r2SCAN meta-GGA gives molybdenum at an interstitial site in c-BN (charge state q = 0) a d(Mo–N) to the closest N atom of 2.05 angstrom, a radial force constant of the shortest Mo–N pair of 19.0 eV/Å², a molybdenum–nitrogen separation for the 2nd to 3rd closest neighbouring nitrogen atoms of 2.05 angstrom, a bond-stretching force constant between molybdenum and each of its 2nd to 3rd closest nitrogen atoms of 17.8 eV/Å², an interatomic distance r between Mo and its 4th–6th closest N atoms of 2.07 angstrom and a radial spring constant between molybdenum and the 4th to 6th closest nitrogen atoms of 17.9 eV/Å².